First-principles data

Crystal	Case	Functional	Remark	ΔE_pass vs. gas-phase N₂ and O₂ molecules, negative if exothermic, E_F at the mid-gap of a-InGaZnO₄ [eV]
near-interface O vacancy with 2 N substituting for 2 adjacent O in model 2 of a-SiO₂ on a-InGaZnO₄	distance from interface 2 into the amorphous InGaZnO₄: 1.3 Å	HISS	one site in one model; a lower structure may be missing; the defect moves or rebonds away from this site; includes a wider rearrangement of the stack; an unsure charge correction; not checked against measurements	6.39